Calculated properties

| crystal | symmetry | theory | result |
|---|---|---|---|
| Ga1 Lu1 O5 Si1 | No. 55 | r2SCAN | density-of-states mass of the electrons 0.50 mₑ; electron mass in the lightest direction 0.46 mₑ; electron mass in the heaviest direction 0.55 mₑ; electrons' distance to the next band at their edge 0.67 eV; density-of-states mass of the holes 6.10 mₑ; hole mass in the lightest direction 1.57 mₑ |
| Al3 Pd2 Ru1 | No. 164 | r2SCAN | energy of formation -0.84 eV/atom |